Computed values

## Hf2 Mg1 Ni2, (100)-oriented slab, about 7 Å thick (on the ordered crystal's own axes), with Ti for the outermost Hf
HISS results
computed band gap Eg: 0.00 eV

## Cu2 Ru1 Ta1 (I4/mmm, no. 139), (1 0 0) face, 7.3 Å film
r2SCAN results
mean distance to the closest neighbouring atom: 2.492 angstrom
film thickness (nucleus to nucleus): 5.371 angstrom
shortest interatomic distance: 2.432 angstrom

## Cu2 Rh1 Sc1 (P4/mmm, no. 123), manganese at the rhodium position (MnRh), 1 in 8
r2SCAN results
energy of substitution: 2.07 eV

## Au1 Ge1 La2 (Fm-3m, no. 225), (1 1 0) face, 5.3 Å film
HISS+SOC results
remark: doubtful
N(E) within ~0.2 eV of EF: 0.853 states/eV per atom

## EuFCl (P4/nmm)
HSEsol results
magnetization M: 2.33 Bohr magnetons per atom

## Au1 Co4 Ti1 (F-43m, no. 216), niobium at the titanium position (NbTi), 1 in 4
optB86b-vdW results
remark: doubtful
N(E) within ~0.4 eV of EF: 1.324 states/eV per atom
spin polarization P close to the Fermi level: -59.48 %
net spin magnetization integrated over the cell: 17.89 μ_B
max. atomic spin moment ms: 1.339 μ_B

## Rh2Co3 (R-3m), (10-11) surface, 4.5 Å film
SevenNet-0 (machine-learned potential) results
surface energy γ: 2.03 J m⁻²

## In2 Sc1 Zr9 (P4/mmm, no. 123)
LDA results
N(E) within ~0.4 eV of EF: 1.182 states/eV per atom

## copper(II) metasilicate (CuSiO3) (Pmma, no. 51), chromium at the silicon position (CrSi), 1 in 8
r2SCAN+rVV10 results
remark: not the ground state; doubtful
max. atomic spin moment ms: 1.667 μ_B

## Sc5Te3 (P-31m), In substituting for Sc (5-fold site), 1 in 30
r2SCAN+SOC results
remark: doubtful: it includes the strain energy of another functional's geometry
energy of substitution: 0.86 eV

## Sn1 Te5 (P2/m, no. 10), (1 0 0) face, 16.4 Å film
HSE06 results
computed band gap Eg: 0.00 eV

## tantalum monoarsenide (TaAs) (P6_3/mmc, no. 194), (10-10) face, 11.6 Å film
r2SCAN results
N(E) within ~0.2 eV of EF: 0.565 states/eV per atom